First-principles data

According to HSE06 ΔSCF on r²SCAN+rVV10 geometries, an O atom (in O3; bonded to O, and to Si of the surface) of reacted O3 (turned into ClO3 (with Cl from the slab, on Si)) on (101) facet of SiO2 in the α-cristobalite phase capped with 4.9 Cl per nm² (θ = 0.61 nm⁻²) (remark: not checked against measurements; other products may be lower; less sure, as electrons probably drifted into a level that the hole pulls down) has a BE(O 1s) − BE(O 1s, O bonded to O in O3 gas) of -3.26 eV.
According to r²SCAN ΔSCF on r²SCAN+rVV10 geometries, a surface O atom (bonded to H and 3 La; 0.4 Å above the adsorbate-free surface's top heavy atom) beside reacted acetylacetone (enol) (split into C5H7O2 (on La) and H (on O)) on bare hexagonal La2O3(0001) (coverage 0.83 per nm²) (remark: its lab check passed, but had no case like this; the substrate's O line converged slowly; other products may be lower; a little less sure, as it converged slowly) has a ΔEB(O 1s) relative to the substrate line of 2.67 eV and a final-state relaxation term in BE(O 1s) − BE(substrate O 1s) of 1.34 eV.
At the r²SCAN ΔSCF on r²SCAN+rVV10 geometries level, an O atom (bonded to P, and to Al of the surface) of intact adsorbed BuPO3H2 on non-crystalline Al2O3 carrying 7.2 OH per nm² of surface (θ = 0.45 nm⁻²) (remark: not checked against measurements; one small patch, and a learned potential made the glass; the surface is metastable, as it has a lower form) shows a core-level O 1s binding-energy shift (relative to O bonded to P in gaseous BuPO3H2) of 0.62 eV, an initial-state part of the O 1s shift (relative to O bonded to P in gaseous BuPO3H2) of 1.46 eV and a final-state (screening) part of the O 1s shift (relative to O bonded to P in gaseous BuPO3H2) of -0.84 eV.
At the r²SCAN ΔSCF level, an O atom (neighbours Ga at 1.86 Å (which has 5 O), Ga at 1.89 Å (5 O), In at 2.11 Å (6 O)) in a-In-Ga-O (cation ratio In:Ga = 1:5) (pristine structure from quench run 4) (remark: not checked against measurements; a learned potential made the glass) shows an O 1s core-level shift (CLS) from the mean O binding energy in the pristine film of -0.55 eV.
According to HSE06 ΔSCF on r²SCAN+rVV10 geometries, an O atom (in C5H7CuO2; bonded to C and Cu; one of 2 alike) of the adsorbed product of the step Si-H* + Cu(acac)2 → Si-Cu(acac)* + Hacac on H–Si(100)(2×1) with one Si–H bond per dimer atom (θ = 0.85 nm⁻²) (remark: not checked against measurements; the product may have lower forms) has an O 1s BE shift from O with 2 bonded H neighbors in H2O vapor of -4.29 eV.
According to r²SCAN ΔSCF, an O atom (of a hydroxyl; neighbours In at 2.12 Å (which has 6 O), In at 2.28 Å (5 O); H at 0.984 Å; 0.98 Å from the defect) at interstitial H (charge -1; as a hydroxyl; nearest metals Ga at 2.4 Å, In at 2.5 Å, In at 2.6 Å, Ga at 2.9 Å and In at 3.1 Å) in amorphous indium gallium zinc oxide with an atomic ratio of In:Ga:Zn = 3:1:1 (remark: a learned potential made the glass; it may ionize in a larger cell; metals trap two of the electrons, and in HSE06 such forms are almost never as stable as charge +1; includes a lasting rearrangement of the glass; without the cell's charged background, about 0.2 eV higher per unit of positive charge) has an O 1s core-level shift (CLS) from the mean O binding energy in the pristine film of 0.21 eV.
At the HSE06 ΔSCF on r²SCAN+rVV10 geometries level, an O atom (in ClMoO2; bonded to Mo) of reacted MoO2Cl2 (split into ClMoO2 (on O and Ti) and Cl (on Ti)) on bare r-TiO2(110) (rutile phase) (θ = 0.87 nm⁻²) (remark: not checked against measurements; other products may be lower) shows an O 1s core-level shift (CLS) from the line of O bound to Mo in gas-phase MoO2Cl2 of -1.15 eV.
At the r²SCAN ΔSCF level, the O atom (of those within 4 Å) whose 1s level changes most at an O vacancy holding one H (charge +1) in a-In-Ga-O (cation ratio In:Ga = 2:1) (remark: not checked against measurements; a learned potential made the glass; without the cell's charged background, about 0.2 eV higher per unit of positive charge; some sites aren't minima in HSE06; some sites include a lasting rearrangement of the glass) shows an O 1s BE shift vs. the defect-free film's O mean (average of the 3 sites with 4 In as bonded neighbors) of 0.27 eV.
According to HSE06 ΔSCF on r²SCAN+rVV10 geometries, an O atom (in CH3O3S; bonded to S; accepting an H bond from O; one of 2 alike) of the adsorbed product of the step OH* + MeSO3H → O3SMe* + H2O on hydroxylated β-Ga2O3(010), with 5.8 terminal OH and 5.8 bridging OH per nm² (coverage 0.73 per nm²) (remark: not checked against measurements; the product may have lower forms) has an O 1s core-electron binding energy (CEBE) shift referenced to O attached to S in an isolated CH3SO3H molecule of -1.49 eV.
According to r²SCAN ΔSCF on HSE06 geometries, an O atom (bonded to 1 H at 0.97 Å and 2 Hf at 2.18 to 2.25 Å; bonded to the added H; 1.1 Å into the amorphous HfO2 from the interface) at an O vacancy with added 2 H (charge +4; 0.3 Å into the amorphous In3GaZn2O8 from the interface) in a stack of non-crystalline HfO2 layer over a non-crystalline In3GaZn2O8 underlayer (remark: atoms' shifts narrowly missed their lab check; one small model of the interface; includes a wider rearrangement of the stack; the passivant doesn't stay bonded at the defect) has a core-level shift (CLS) of O 1s from its mean binding energy inside the pristine (defect-free) amorphous HfO2 of 1.95 eV.
At the PBEsol ΔSCF on HSE06 geometries level, an O atom (bonded to 1 Si at 1.63 Å, 1 Zr at 2.05 Å and 1 Hf at 2.77 Å; 4.1 Å from the defect's centre; at the interface) at an O vacancy with added 2 H (charge 0; 0.3 Å into the amorphous SiO2 from the interface) in a stack of orthorhombic Hf0.5Zr0.5O2(100) on amorphous SiO2 (remark: atoms' shifts narrowly missed their lab check; one small model of the interface; the alloy is an ordered stand-in; atoms move off their sites) shows an O 1s core-level binding-energy shift relative to the mean line inside the defect-free orthorhombic Hf0.5Zr0.5O2 of 0.34 eV, a ground-state part of the O 1s core-level binding-energy shift vs. the average line in pristine orthorhombic Hf0.5Zr0.5O2 of -0.17 eV and a final-state contribution to the O 1s core-level shift relative to the average line inside defect-free orthorhombic Hf0.5Zr0.5O2 of 0.51 eV.
According to HSE06 ΔSCF on r²SCAN+rVV10 geometries, an O atom (in C3H7O; bonded to C, and to Ga of the surface) of reacted iPrOH (split into C3H7O (on Ga) and H (on N)) on clean (10-10)-oriented GaN surface (θ = 1.01 nm⁻²) (remark: not checked against measurements; other products may be lower) has an O 1s core-level shift (CLS) vs. O bonded to H and C in gas-phase iPrOH of -3.32 eV.
At the PBEsol ΔSCF on HSE06 geometries level, an O atom (bonded to 2 Si at 1.75 Å and 1 Hf at 2.19 Å; 4.4 Å from the defect's centre; 0.3 Å into the amorphous SiO2 from the interface) at an O vacancy (charge +2; 1.9 Å into the amorphous SiO2 from the interface) in a stack of monoclinic HfO2(001) on amorphous SiO2 (remark: atoms' shifts narrowly missed their lab check; one small model of the interface; includes a wider rearrangement of the stack) shows a defect-induced shift in the O 1s binding energy of the same atom of 1.99 eV, an initial-state term of ΔEB(O 1s) relative to the same atom in the defect-free model of 1.75 eV and a final-state term of ΔEB(O 1s) relative to the same atom in the defect-free model of 0.24 eV.
According to HSE06 ΔSCF on r²SCAN geometries, an O atom (neighbours Zn at 1.88 Å (which has 4 O), Zn at 1.95 Å (4 O), Zn at 1.99 Å (4 O), Zn at 2.02 Å (4 O); 2.68 Å from the defect) at an O vacancy with one H 2.3 Å away (charge -1; as H on metal; the missing O was bonded to 2 Ga and 1 Zn; the metals nearest to the vacant site are Ga at 1.6 Å, Ga at 1.8 Å, Zn at 2.5 Å, Zn at 2.9 Å and Zn at 3.3 Å) in a-Ga-Zn-O (cation ratio Ga:Zn = 1:5) (remark: not checked against measurements; a learned potential made the glass; metals trap two of the electrons, and in HSE06 such forms are almost never as stable as charge +1; without the cell's charged background, about 0.2 eV higher per unit of positive charge) has an O 1s core-level shift (CLS) from the mean O binding energy in the pristine film of -0.75 eV.
According to r²SCAN ΔSCF on HSE06 geometries, an O atom (bonded to 1 Al at 1.71 Å and 1 Hf at 1.95 Å with an angle of 152°; 3.2 Å from the defect's centre; 0.4 Å into the amorphous HfO2 from the interface) at an O vacancy with added F (charge +1; 0.1 Å into the amorphous Al2O3 from the interface) in a stack of non-crystalline HfO2 layer over a non-crystalline Al2O3 underlayer (remark: atoms' shifts narrowly missed their lab check; one small model of the interface; includes a wider rearrangement of the stack; atoms move off their sites) has a defect-induced shift in the O 1s binding energy of the same atom of -0.84 eV.
According to r²SCAN ΔSCF on HSE06 geometries, an O atom (bonded to 2 Ga at 1.86 to 1.91 Å, 1 Zn at 1.93 Å and 1 In at 2.27 Å; 4.5 Å from the defect's centre; 4.8 Å into the amorphous InGaZnO4 from the interface) at an O vacancy with added 2 H (charge +2; 5.1 Å into the amorphous InGaZnO4 from the interface) in a stack of amorphous HfO2 on amorphous InGaZnO4 (remark: atoms' shifts narrowly missed their lab check; one small model of the interface; includes a wider rearrangement of the stack; the passivant doesn't stay bonded at the defect) has a core-level shift (CLS) of O 1s from its mean binding energy inside the pristine (defect-free) amorphous InGaZnO4 of 0.48 eV.